formula	space group	case	theory	result
K2TaNbO6	P4/mmm, No. 123	+1.2% shear, axes [100] and [001]	PET-OMat-S (machine-learned potential)	total energy per atom referenced to zero strain 0.550 meV atom⁻¹; shearing stress (τ) 1.107 GPa
Pb2TeS	R-3m	-1% uniaxial strain along [11-20]	PBE	total energy per atom referenced to zero strain 0.528 meV atom⁻¹; uniaxial stress σ (positive in tension) -0.539 GPa
Hf2Zr3N5	R-3m	+3% biaxial strain in the (0001) plane, other dimensions held	PET-MAD-S 1.6 (machine-learned potential)	total energy per atom referenced to zero strain 31.43 meV atom⁻¹; average of the two in-plane principal stresses (tension taken as positive) 13.40 GPa
wurtzite GaN	-	(0001)-plane biaxial strain: +3.6%, cell clamped out of plane	GFN1-xTB (tight binding)	total energy per atom referenced to zero strain 22.84 meV atom⁻¹; average of the two in-plane principal stresses (tension taken as positive) 7.197 GPa